Simulation summary

Li2CuAs [F-43m] (temperature: 300, mass of: As, mass: 121.8) was studied in Boltzmann equation in PET-MAD, on a structure that the potential relaxed and DFT didn't, with As's mass set to 121.8, where its mean lattice thermal conductivity at 300 K by the Boltzmann equation in a learned potential, with one element's mass changed equals 4.42 W/(m K), its lattice thermal conductivity in its best direction at 300 K by the Boltzmann equation in a learned potential, with one element's mass changed equals 4.42 W/(m K), its lattice thermal conductivity in its worst direction at 300 K by the Boltzmann equation in a learned potential, with one element's mass changed equals 4.42 W/(m K), its ratio of the best direction's lattice thermal conductivity to the worst's at 300 K by the Boltzmann equation in a learned potential, with one element's mass changed equals 1.00, its mean lattice thermal conductivity with one isotope of each element at 300 K by the Boltzmann equation in a learned potential, with one element's mass changed equals 4.49 W/(m K) and its mean width of the phonons, as a share of their frequency, at 300 K by the Boltzmann equation in a learned potential, with one element's mass changed equals 2.59 %.